r²SCAN run on amorphous InGaZnO4 (cooled at 270 K/ps), O atom (bonded to 1 Ga and 2 Zn; 3.30 Å from the defect) at an O vacancy (charge 0; the missing O was bonded to 1 In and 3 Zn; nearest metals In at 1.4 Å, Zn at 1.7 Å, Zn at 2.1 Å, Zn at 2.4 Å and Ga at 3.7 Å) (remark: such values missed their lab check; a learned potential made the glass) finished: quadrupole coupling C_Q of ¹⁷O = 3.31 MHz, field-gradient asymmetry η = 0.34
rev-vdW-DF2 run on adsorbed H atom on Ru(10-15) in the presence of preadsorbed ethylcyclopentadienyl (2.4 nm⁻²), slab cell with a surface area of 1.69 nm² finished: net Bader charge on the adsorbate = -0.26 e, work function change on adsorption = -0.01 eV, highest harmonic wavenumber of the adsorbate = 1170 cm-1
HSE06-D3(BJ)//r2SCAN+rVV10 with a CCSD(T) cluster correction run on a-SiO2 with 4.1 surface OH sites per nm², etch step (*O)2Si(OH)2 + H2O(g) → (*O)Si(OH)3 + *OH (H2O breaking the Si-O back bond, with a neighbouring group of the surface as the proton's relay; once the site has reacted with 1 H2O), four-coordinate Si site, Si-O = 1.62/1.63/1.63/1.64 Å in the initial state, 1.64 Å bond dissociates, 1.45 nm² periodic cell (remark: not checked against measurements; one patch of a glass that a learned potential made; one site of one small amorphous model; the surface is metastable, as it has a lower form) finished: adsorption energy before reaction (negative if bound) = -0.71 eV, reaction energy (from the separated reactants to the product) = -0.17 eV
HSE06 run on baddeleyite-type hafnium oxide, point defect Re_Hf, net magnetization 1 μB (q = +2), 2 μB (q = +1) (remark: such energies were too low in their lab check) finished: vertical emission energy if radiative (electron capture at charge +2) = 2.86 eV, vertical photoionization energy (electron release from charge +1) = 4.82 eV
RPBE//r2SCAN+rVV10 run on fluorine-passivated germanium (111) surface, reaction H2(g) + F* → H* + HF(g) (exchange with a surface group; the two bonds swap partners) at a surface Ge atom, in-plane supercell area 1.25 nm² (remark: not checked against measurements) finished: activation barrier (from the adsorbed state) = 1.74 eV, transition-state energy (relative to the separated reactants) = 1.75 eV
r2SCAN+rVV10//rev-vdW-DF2 run on Ti(CH2)(CH3)Cp2 adsorbed on Si/Ti-terminated C54-TiSi2(131) (axes a < b < c) (remark: the same calculation in rev-vdW-DF2 missed its lab check) finished: formation energy (against Ti(s), CH4(g) and H2(g)) = 11.17 eV
harmonic transition-state theory on RPBE//rev-vdW-DF2 run on reaction Co(tmeda)Cl2* + Al(N(CH3)2)2* → Co(tmeda)Cl* + Al(N(CH3)2)2Cl* on Al/Co-terminated CoAl(110), tmeda: tetramethylethylenediamine (remark: close to its periodic image, so may depend on the cell's size; only an estimate, as no saddle converged) finished: log10 of the backward rate constant in s⁻¹ (300 °C, per site at unit coverages) = -4.5
r²SCAN run on In-Ga-Zn oxide (amorphous, 1:1:4 metal atomic ratio), Zn atom (neighbours O at 1.93, 1.95 and 1.99 Å; nearest metal Zn at 2.89 Å; 1.93 Å from the defect) at an O vacancy (charge +1; the missing O was bonded to 4 Zn; nearest metals Zn at 1.8 Å, Zn at 1.9 Å, Zn at 2.0 Å, Zn at 2.3 Å and Ga at 3.5 Å) (remark: a learned potential made the glass; this form is never the stable one in HSE06) finished: net s spin on the atom (in its PAW sphere) = 0.020 electrons, net p spin on the atom (in its PAW sphere) = 0.034 electrons, net d spin on the atom (in its PAW sphere) = 0.010 electrons